Computed values

r2SCAN run on Ca1 Si1 Zn1 (space group No. 194) finished: ρ_calc = 3.51 g/cm^3, cohesive energy = 3.27 eV per atom, density of states at the Fermi energy = 0.14 per eV per atom